{"formula": "P-4m2 GaAlAs2 with 6.8×10²⁰ Mg atoms/cm³ occupying 6.25% of the Ga positions", "case": "ordered alloy, neutral dopants in a periodic supercell, undoped r2SCAN lattice parameters, without SOC", "xc": "HSE06 on r²SCAN geometries", "remark": "not checked against measurements", "E_VBM − EF (pristine host, rigid bands, equal hole concentration) [eV]": 0.188, "Fermi-level DOS of the undoped crystal in the rigid-band approximation (RBA) at the same hole density p [per eV per cm³]": 5.7e+21}
{"formula": "P-4m2 InAlP2 with 6.8×10²⁰ Mg atoms/cm³ occupying 6.25% of the In positions", "case": "ordered alloy, neutral dopants in a periodic supercell, undoped r2SCAN lattice parameters, without SOC", "xc": "TASK on r²SCAN geometries", "remark": "not checked against measurements", "E_VBM − EF (pristine host, rigid bands, equal hole concentration) [eV]": 0.220, "Fermi-level DOS of the undoped crystal in the rigid-band approximation (RBA) at the same hole density p [per eV per cm³]": 6.5e+21}